Within DFT (r2SCAN), CrIrGa in P-62m is found to have a highest magnetic moment on any atom of 3.14 μB, a spontaneous magnetization of 0.00 T, a modulus of the electron spin polarization P(EF) of 0.00 % and an energy of the lowest non-ferromagnetic order relative to the ferromagnetic state of -401 meV per magnetic atom.
tetragonal AgAlAu4Zn2 in P4/mmm was studied in the RPA on the bulk modulus (on r2SCAN's orbitals), where its B_RPA equals 139 GPa.